Computed values

At the PW91 level, monoclinic ordered Mg0.5Zn0.5O (space group Cm) (+1.5% uniaxial strain along [001]) shows an electron effective mass of 0.26 m_e.
According to AM05, ZrSiO4 (space group P2) has an electron effective mass of 1.80 m_e.
According to PBE, tetragonal Cl4CsIn (space group P42/nmc) (at 4 GPa) has an electron effective mass of 0.49 m_e.
At the PBEsol level, monoclinic LaLuO6Y2 (space group Pm) (-1% uniaxial strain along [010]) (remark: doubtful) shows an electron effective mass of 1.12 m_e.
At the PBEsol level, tetragonal CdLi2SiTe4 (space group I-4) (+4.5% shear strain between [100] and [001]) (remark: doubtful) shows an electron effective mass of 0.60 m_e.
At the PBE level, Sr2LaNbO6 (space group Amm2) shows an electron effective mass of 0.57 m_e.
According to rVV10, rhombohedral Ge4SeSnTe4 (space group R3m) (-2.4% biaxial strain in the (0001) plane) (remark: doubtful) has an electron effective mass of 0.22 m_e.
According to rev-vdW-DF2, monoclinic BiGe2Sb3Te8 (space group Pm) (-0.75% biaxial strain in the (001) plane) (remark: doubtful: the gap is so narrow that the bands may be inverted) has an electron effective mass of 0.12 m_e.
At the vdW-DF-cx level, orthorhombic MoSTe3W (space group Pmc21) (+1% biaxial strain in the (001) plane) shows an electron effective mass of 0.62 m_e.
According to RPBE, LaBiAl2O6 (space group Fm-3m) has an electron effective mass of 0.26 m_e.
At the r2SCAN level, monoclinic ordered Ga0.25Al0.75N (space group Pm) (+1% biaxial strain in the (010) plane) shows an electron effective mass of 0.28 m_e.
At the GFN1-xTB (tight binding) level, willemite-II N4Si3 (+0.8% uniaxial strain along [001]) shows an electron effective mass of 0.76 m_e. In experiments on N4Si3 (amorphous), the electron mass is 0.5 m_e (film, approximate value).
At the PBEsol level, ScInGaN3 (space group P3m1) (-0.8% biaxial strain in the (10-10) plane) (remark: doubtful) shows an electron effective mass of 0.38 m_e.
At the r2SCAN level, orthorhombic ordered InSe0.5S0.5 (space group Pmn21) (+1.6% biaxial strain in the (001) plane, other dimensions held) shows an electron effective mass of 0.42 m_e.
According to WC, orthorhombic CdMn2O4 (space group Fddd) has an electron effective mass of 0.85 m_e.
At the AM05 level, Li3AgB4C4 (space group P2/m) shows an electron effective mass of 0.28 m_e.
At the LAK level, rhombohedral CdCs2O6SSe (space group R3m) (at 1.5 GPa) shows an electron effective mass of 0.67 m_e.
At the r2SCAN level, rhombohedral AlO6Sc2Y (space group R32) shows an electron effective mass of 0.56 m_e.
At the PBEsol level, Zn3Cd4SeTe6 (space group Cm) shows an electron effective mass of 0.06 m_e.
At the PBEsol level, CdMnSe2 (space group Cm) (+2.25% uniaxial strain along [001], other dimensions held) shows an electron effective mass of 0.15 m_e.
According to PBE+D3(BJ), a 2D sheet of GeSSe7Sn3 (-1% biaxial strain in its plane) (remark: doubtful) has an electron effective mass of 0.34 m_e.
At the PBEsol level, trigonal B2NP (space group P3m1) shows an electron effective mass of 0.41 m_e.
According to LDA, tetragonal CdCu2O4 (space group I41/amd) has an electron effective mass of 2.38 m_e.
At the PBE level, tetragonal Hf2O6PbSr (space group P4/mmm) (remark: doubtful) shows an electron effective mass of 0.82 m_e.